Conduction electrons in Sr2Ca2Bi2S (I4/mmm) was studied in r²SCAN+SOC (remark: The undoped crystal's own electrons and holes change the coefficient by 10 μV/K or more up to 10¹⁸ per cm³ at 900 K, and the second set's often at heavier doping and lower temperature too. Those values hang on the gap, and on giving electrons and holes the same relaxation time. r2SCAN usually makes a gap too narrow), where its thermopower at 900 K for a doping level of 1e+18 cm⁻³ equals -324 μV/K, its thermopower at 900 K for a doping level of 1e+19 cm⁻³ equals -357 μV/K, its thermopower at 900 K for a doping level of 1e+20 cm⁻³ equals -199 μV/K and its thermopower at 900 K for a doping level of 1e+21 cm⁻³ equals -101 μV/K.
Within r²SCAN+SOC, conduction electrons in hafnium silicon selenide (P4/nmm) (remark: The undoped crystal's own electrons and holes change the coefficient by 10 μV/K or more up to 10²¹ per cm³ at 300 K, up to 10²¹ at 600 K and up to 10²¹ at 900 K, and the second set's often at heavier doping and lower temperature too. Those values, of which some even have their sign reversed, hang on the overlap, and on giving electrons and holes the same relaxation time. r2SCAN can close a real gap. HSE06 gives these bands no gap) is found to have a thermopower at 900 K for a doping level of 1e+18 cm⁻³ of -2 μV/K, a thermopower at 900 K for a doping level of 1e+19 cm⁻³ of -2 μV/K, a thermopower at 900 K for a doping level of 1e+20 cm⁻³ of -2 μV/K and a thermopower at 900 K for a doping level of 1e+21 cm⁻³ of -6 μV/K.
Conduction electrons in K2MgB4N4H20 (I41/a) was studied in HSE06+SOC, where its thermopower at 900 K for a doping level of 1e+18 cm⁻³ equals -637 μV/K, its thermopower at 900 K for a doping level of 1e+19 cm⁻³ equals -439 μV/K, its thermopower at 900 K for a doping level of 1e+20 cm⁻³ equals -244 μV/K and its thermopower at 900 K for a doping level of 1e+21 cm⁻³ equals -64 μV/K.
Within r²SCAN+SOC, holes in Cs3(NH3)4F3 (I-43d) (remark: The holes are so heavy that they may hop rather than move in bands, which the calculation assumes) is found to have a thermopower at 900 K for a doping level of 1e+18 cm⁻³ of 838 μV/K, a thermopower at 900 K for a doping level of 1e+19 cm⁻³ of 639 μV/K, a thermopower at 900 K for a doping level of 1e+20 cm⁻³ of 440 μV/K and a thermopower at 900 K for a doping level of 1e+21 cm⁻³ of 240 μV/K.
Within HSE06+SOC, holes in Pb3O4 (P42/mbc) is found to have a thermopower at 900 K for a doping level of 1e+18 cm⁻³ of 756 μV/K, a thermopower at 900 K for a doping level of 1e+19 cm⁻³ of 558 μV/K, a thermopower at 900 K for a doping level of 1e+20 cm⁻³ of 359 μV/K and a thermopower at 900 K for a doping level of 1e+21 cm⁻³ of 160 μV/K.
Conduction electrons in LiNbO3-type PbZnO3 (R3c) was studied in r²SCAN+SOC (remark: The undoped crystal's own electrons and holes change the coefficient by 10 μV/K or more up to 10¹⁸ per cm³ at 300 K, up to 10¹⁹ at 600 K and up to 10¹⁹ at 900 K, and the second set's often at heavier doping and lower temperature too. Those values hang on the gap, and on giving electrons and holes the same relaxation time. r2SCAN usually makes a gap too narrow. HSE06 gives these bands a gap of 1.19 eV), where its thermopower at 900 K for a doping level of 1e+18 cm⁻³ equals -120 μV/K, its thermopower at 900 K for a doping level of 1e+19 cm⁻³ equals -121 μV/K and its thermopower at 900 K for a doping level of 1e+20 cm⁻³ equals -84 μV/K.
Holes in Bi3O4F (R-3m) was studied in r²SCAN+SOC, where its thermopower at 900 K for a doping level of 1e+18 cm⁻³ equals 835 μV/K, its thermopower at 900 K for a doping level of 1e+19 cm⁻³ equals 637 μV/K, its thermopower at 900 K for a doping level of 1e+20 cm⁻³ equals 438 μV/K and its thermopower at 900 K for a doping level of 1e+21 cm⁻³ equals 240 μV/K.
Conduction electrons in half-Heusler LuNiBi (F-43m) was studied in HSE06+SOC, where its thermopower at 900 K for a doping level of 1e+18 cm⁻³ equals -28 μV/K, its thermopower at 900 K for a doping level of 1e+19 cm⁻³ equals -44 μV/K, its thermopower at 900 K for a doping level of 1e+20 cm⁻³ equals -156 μV/K and its thermopower at 900 K for a doping level of 1e+21 cm⁻³ equals -118 μV/K.
Holes in Ag2HgSiSe2S2 (Fmm2) was studied in HSE06+SOC, where its thermopower at 900 K for a doping level of 1e+18 cm⁻³ equals 669 μV/K, its thermopower at 900 K for a doping level of 1e+19 cm⁻³ equals 493 μV/K, its thermopower at 900 K for a doping level of 1e+20 cm⁻³ equals 299 μV/K and its thermopower at 900 K for a doping level of 1e+21 cm⁻³ equals 130 μV/K.
Conduction electrons in Cu2HgSiTe2S2 (C2) was studied in HSE06+SOC, where its thermopower at 900 K for a doping level of 1e+18 cm⁻³ equals -480 μV/K, its thermopower at 900 K for a doping level of 1e+19 cm⁻³ equals -299 μV/K and its thermopower at 900 K for a doping level of 1e+20 cm⁻³ equals -163 μV/K.
Holes in InTiSbO6 (P-31c) was studied in HSE06+SOC, where its thermopower at 900 K for a doping level of 1e+18 cm⁻³ equals 884 μV/K, its thermopower at 900 K for a doping level of 1e+19 cm⁻³ equals 685 μV/K, its thermopower at 900 K for a doping level of 1e+20 cm⁻³ equals 487 μV/K and its thermopower at 900 K for a doping level of 1e+21 cm⁻³ equals 288 μV/K.
Within r²SCAN+SOC, conduction electrons in SrCa5Se6 (C2/m) is found to have a thermopower at 900 K for a doping level of 1e+18 cm⁻³ of -636 μV/K, a thermopower at 900 K for a doping level of 1e+19 cm⁻³ of -438 μV/K, a thermopower at 900 K for a doping level of 1e+20 cm⁻³ of -245 μV/K and a thermopower at 900 K for a doping level of 1e+21 cm⁻³ of -84 μV/K.
Within r²SCAN+SOC, electrons in Sr2MgBi2 (Cmc21) (remark: The undoped crystal's own electrons and holes change the coefficient by 10 μV/K or more up to 10¹⁸ per cm³ at 600 K and up to 10¹⁹ at 900 K, and the second set's often at heavier doping and lower temperature too. Those values hang on the gap, and on giving electrons and holes the same relaxation time. r2SCAN usually makes a gap too narrow. HSE06 gives these bands a gap of 0.47 eV) is found to have a thermopower at 900 K for a doping level of 1e+18 cm⁻³ of -221 μV/K, a thermopower at 900 K for a doping level of 1e+19 cm⁻³ of -326 μV/K, a thermopower at 900 K for a doping level of 1e+20 cm⁻³ of -161 μV/K and a thermopower at 900 K for a doping level of 1e+21 cm⁻³ of -69 μV/K.
Holes in KLaO2 (R-3m) was studied in HSE06+SOC, where its thermopower at 900 K for a doping level of 1e+18 cm⁻³ equals 874 μV/K, its thermopower at 900 K for a doping level of 1e+19 cm⁻³ equals 676 μV/K, its thermopower at 900 K for a doping level of 1e+20 cm⁻³ equals 477 μV/K and its thermopower at 900 K for a doping level of 1e+21 cm⁻³ equals 282 μV/K.
Within HSE06+SOC, conduction electrons in burnt lime (Pm-3m) is found to have a thermopower at 900 K for a doping level of 1e+18 cm⁻³ of -669 μV/K, a thermopower at 900 K for a doping level of 1e+19 cm⁻³ of -471 μV/K, a thermopower at 900 K for a doping level of 1e+20 cm⁻³ of -277 μV/K and a thermopower at 900 K for a doping level of 1e+21 cm⁻³ of -110 μV/K.
Holes in BaSr2AsN (P4/mmm) was studied in r²SCAN+SOC (remark: The undoped crystal's own electrons and holes change the coefficient by 10 μV/K or more up to 10¹⁹ per cm³ at 300 K, up to 10²⁰ at 600 K and up to 10²⁰ at 900 K, and the second set's often at heavier doping and lower temperature too. Those values, of which some even have their sign reversed, hang on the gap, and on giving electrons and holes the same relaxation time. r2SCAN usually makes a gap too narrow. HSE06 gives these bands a gap of 0.50 eV), where its thermopower at 900 K for a doping level of 1e+18 cm⁻³ equals -36 μV/K, its thermopower at 900 K for a doping level of 1e+19 cm⁻³ equals -8 μV/K, its thermopower at 900 K for a doping level of 1e+20 cm⁻³ equals 168 μV/K and its thermopower at 900 K for a doping level of 1e+21 cm⁻³ equals 116 μV/K.
Within r²SCAN+SOC, conduction electrons in Sr3In(BO3)3 (R-3) is found to have a thermopower at 900 K for a doping level of 1e+18 cm⁻³ of -572 μV/K, a thermopower at 900 K for a doping level of 1e+19 cm⁻³ of -375 μV/K, a thermopower at 900 K for a doping level of 1e+20 cm⁻³ of -187 μV/K and a thermopower at 900 K for a doping level of 1e+21 cm⁻³ of -40 μV/K.
Within r²SCAN+SOC, holes in InSbTe3 (P21/m) (remark: The undoped crystal's own electrons and holes change the coefficient by 10 μV/K or more up to 10²⁰ per cm³ at 300 K, up to 10²¹ at 600 K and up to 10²¹ at 900 K, and the second set's often at heavier doping and lower temperature too. Those values, of which some even have their sign reversed, hang on the overlap, and on giving electrons and holes the same relaxation time. r2SCAN can close a real gap. HSE06 gives these bands no gap) is found to have a thermopower at 900 K for a doping level of 1e+18 cm⁻³ of -49 μV/K, a thermopower at 900 K for a doping level of 1e+19 cm⁻³ of -47 μV/K, a thermopower at 900 K for a doping level of 1e+20 cm⁻³ of -25 μV/K and a thermopower at 900 K for a doping level of 1e+21 cm⁻³ of 67 μV/K.
Within HSE06+SOC, holes in Ba2OBr2 (Ibam) is found to have a thermopower at 900 K for a doping level of 1e+18 cm⁻³ of 811 μV/K, a thermopower at 900 K for a doping level of 1e+19 cm⁻³ of 613 μV/K, a thermopower at 900 K for a doping level of 1e+20 cm⁻³ of 415 μV/K and a thermopower at 900 K for a doping level of 1e+21 cm⁻³ of 220 μV/K.
Within HSE06+SOC, conduction electrons in AgZnVO4 (I-4) is found to have a thermopower at 900 K for a doping level of 1e+18 cm⁻³ of -717 μV/K, a thermopower at 900 K for a doping level of 1e+19 cm⁻³ of -519 μV/K, a thermopower at 900 K for a doping level of 1e+20 cm⁻³ of -324 μV/K and a thermopower at 900 K for a doping level of 1e+21 cm⁻³ of -150 μV/K.
Within r²SCAN+SOC, holes in cubic perovskite cesium calcium tribromide is found to have a thermopower at 900 K for a doping level of 1e+18 cm⁻³ of 803 μV/K, a thermopower at 900 K for a doping level of 1e+19 cm⁻³ of 605 μV/K, a thermopower at 900 K for a doping level of 1e+20 cm⁻³ of 407 μV/K and a thermopower at 900 K for a doping level of 1e+21 cm⁻³ of 214 μV/K.
Conduction electrons in titanium orthosilicate (F-43m) was studied in HSE06+SOC, where its thermopower at 900 K for a doping level of 1e+18 cm⁻³ equals -846 μV/K, its thermopower at 900 K for a doping level of 1e+19 cm⁻³ equals -648 μV/K, its thermopower at 900 K for a doping level of 1e+20 cm⁻³ equals -449 μV/K and its thermopower at 900 K for a doping level of 1e+21 cm⁻³ equals -251 μV/K.
Within HSE06+SOC, holes in Rb2PbCr2O8 (R-3m) (remark: The holes are so heavy that they may hop rather than move in bands, which the calculation assumes) is found to have a thermopower at 900 K for a doping level of 1e+18 cm⁻³ of 825 μV/K, a thermopower at 900 K for a doping level of 1e+19 cm⁻³ of 626 μV/K, a thermopower at 900 K for a doping level of 1e+20 cm⁻³ of 428 μV/K and a thermopower at 900 K for a doping level of 1e+21 cm⁻³ of 225 μV/K.
Within HSE06+SOC, holes in yttrium(III) fluoride (Cmcm) is found to have a thermopower at 900 K for a doping level of 1e+18 cm⁻³ of 912 μV/K, a thermopower at 900 K for a doping level of 1e+19 cm⁻³ of 714 μV/K, a thermopower at 900 K for a doping level of 1e+20 cm⁻³ of 516 μV/K and a thermopower at 900 K for a doping level of 1e+21 cm⁻³ of 320 μV/K.